Calculations on the pyrochlore yttrium iridate (110) surface with r2SCAN meta-GGA yield a surface energy per unit area of 1.81 J/m².

With r2SCAN meta-GGA, we obtain for the (101) surface of BaCuSeF [P4/nmm] a surface energy per unit area of 0.47 J/m².

With r2SCAN meta-GGA, we obtain for the (21-31) surface of Lu3NiGa5 [P-62m] (no spin) a surface energy per unit area of 1.50 J/m².

With r2SCAN meta-GGA, we obtain for the cubic MnSc₂S₄ (100) surface [#227] (remark: may be polar) a surface energy per unit area of 0.85 J/m².